Calculated properties

At the rev-vdW-DF2 level, the reaction SiCl2F2* → SiClF2* + Cl* on Si-terminated ZrSi2(021) (axes c < a < b) (remark: DFT didn't follow the whole path) shows a breaking Si-Cl bond distance at the TS of 2.08 Å, a ν‡ (magnitude of the imaginary frequency, fixed slab) of 76 1/cm, a transition-state net Bader charge of the adsorbate of -0.31 e and a ZPE(TS) − ZPE(reactant state) of -0.03 eV.
At the rev-vdW-DF2 level, the formation of SiCl* and Cl* from adsorbed SiCl2 on (010)-oriented ScSi with Sc/Si surface termination (Miller indices for c < a < b) (remark: the saddle is mainly another motion than the bond's breaking) shows a breaking Si-Cl bond distance at the TS of 2.60 Å, a ν‡ (magnitude of the imaginary frequency, fixed slab) of 39 1/cm, a transition-state net Bader charge of the adsorbate of -1.49 e and a ZPE(TS) − ZPE(reactant state) of -0.01 eV.